crystal & symmetry & functional & nearest neighbours (Ge–O) [Å] & nearest neighbours (Ag–O) [Å] & nearest neighbours (Ca–O) [Å] \\
\hline
AgCaGe$_2$O$_6$ & C2/c, no. 15 & r²SCAN & 1.73 & 2.09 & 2.29 \\